Simulation summary

Calculations on a surface Ru atom (bonded to 9 Ru, and to W of the adsorbate; level with the adsorbate-free surface's top heavy atom) beside reacted WOCl4 (split into Cl3OW (on Ru) and Cl (on Ru)) on bare Ru(0001) (coverage 0.99 per nm²) with PBEsol ΔSCF on r²SCAN+rVV10 geometries (remark: its lab check passed, but had no case like this; other products may be lower) yield an EB(Ru 3d5/2) (EF = 0, calibrated to one experimental line) of 279.69 eV and a Ru 3d5/2 core-level shift with respect to the substrate line of -0.30 eV. With r²SCAN ΔSCF on r²SCAN+rVV10 geometries, we obtain for a surface Ru atom (bonded to 6 Al and 4 Ru, and to C of the adsorbate; 0.1 Å above the adsorbate-free surface's top heavy atom; one of 2 alike) beside intact adsorbed CF on clean RuAl(110) (coverage 1.00 × 10¹⁴ cm⁻²) (remark: its lab check passed, but had no case like this; its calibration, in a metal, may not carry over; at best metastable, as a reacted form is lower) an EB(Ru 3d5/2) (EF = 0, calibrated to one experimental line) of 279.13 eV.